r2SCAN ΔSCF on r2SCAN+rVV10 geometries gives a C atom (bonded to 3 H and C; one of 2 alike) of intact adsorbed HNEt2 on clean α-Al2O3(0001) surface (θ = 0.73 nm⁻²) a core-level C 1s binding energy (from the vacuum level of the adsorbate-free surface, calibrated to one measured line) of 290.22 eV.

PBEsol ΔSCF on r2SCAN+rVV10 geometries predicts that a C atom (bonded to 2 H and 2 C) of intact adsorbed (3-aminopropyl)triethoxysilane on amorphous SiO2 with 4.1 F per nm² (coverage 0.69 per nm²) (remark: its lab check passed, but had no case like this; one small patch, and a learned potential made the glass; the surface is metastable, as it has a lower form) has a core-level C 1s binding energy (from the vacuum level of the adsorbate-free surface, calibrated to one measured line) of 290.69 eV.

r2SCAN ΔSCF on r2SCAN+rVV10 geometries predicts that a C atom (bonded to 3 H and In; C-In 2.14 Å) of intact adsorbed InMe3 on amorphous HfO2 with 6.7 F per nm² (coverage 0.84 per nm²) (remark: its lab check passed, but had no case like this; one small patch, and a learned potential made the glass; the surface is metastable, as it has a lower form) has a core-level C 1s binding energy (from the vacuum level of the adsorbate-free surface, calibrated to one measured line) of 288.87 eV.

PBEsol ΔSCF on r2SCAN+rVV10 geometries gives a C atom (in C12H9Co2O6; bonded to O and Co, and to N of the surface; one of 2 alike) of reacted dicobalt hexacarbonyl tert-butylacetylene (split into C12H9Co2O6 (on N and Si) and H (on N)) on clean (0001) surface of β-Si3N4 (θ = 0.67 nm⁻²) (remark: its lab check passed, but had no case like this; the surface is metastable, as it has a lower form; other products may be lower; less sure, as electrons probably drifted into a level that the hole pulls down) a core-level C 1s binding energy (from the vacuum level of the adsorbate-free surface, calibrated to one measured line) of 292.36 eV.